DFT results

DFT (LDA) predicts that a sheet of ZrS2 (R-3m) (4 layers) has a reciprocal of the direction-averaged inverse hole effective mass of 0.244 m_0. MS1 gives strontium-site rubidium in SrBa₂TeO₆ (R3̄) (1 out of 4) a calculated largest gap near E_F of 3.994 eV and a calculated HOMO-LUMO gap of 0.000 eV. BLYP predicts that PbFe₂Ba₃O₉ (P3̄m1) (remark: doubtful: it includes the strain energy of another functional's geometry) has a formation energy per atom of -1.84 eV atom⁻¹. DFT (r2SCAN) gives a (100)-oriented bismuth orthoborate surface (P2₁/c) (d_slab = 12.4 Å) an E_vac − E_CBM of 1.85 eV. hybrid DFT (HSE06) gives ordered FrBr₀.₄I₀.₆ (C2/m) a cell parameter a of 18.21 Å, a b lattice parameter of 5.499 Å, a length of lattice vector c of 13.48 Å, a mass density of 4.684 g cm⁻³, a mean nearest-neighbor separation of 3.835 Å and an interaxial angle β in the conventional cell of 119.6 deg. vdW-DF-cx gives Se substituting for Te (site 3 of 3) in GeBi4STe6 (P-3m1) (1 in 18) (remark: doubtful: it includes the strain energy of another functional's geometry) an energy of substitution of -0.22 eV. DFT (r2SCAN) gives LaSrF₅ (C2/c) an atomic volume of 15.0 Å³/atom. MACE-MPA-0 (machine-learned potential) gives TaLaN₂O (Pmc2₁) a min. optical phonon freq. at Γ (imag. as negative) of 71.50 cm-1. hybrid DFT (HSE06) predicts that a (100)-oriented Au₃Ge₂ surface (P1̄) (d_slab = 14.7 Å) has a work function φ of 4.73 eV. TM predicts that hafnium-site niobium (15-fold site) in Hf₃Se (Cmcm) (1 out of 18) (remark: doubtful: it includes the strain energy of another functional's geometry) has an energy of substitution of 0.69 eV. r²SCAN+D3(BJ) gives Sb₂Te₂Se₃ (C2/m) a calculated band gap of 0.69 eV. DD-r²SCANH predicts that a neutral vacancy on the aluminum sublattice in sodalite-type Al₆Cd₄O₁₂S (46-atom supercell) (remark: doubtful) has a calculated largest gap near E_F of 2.733 eV.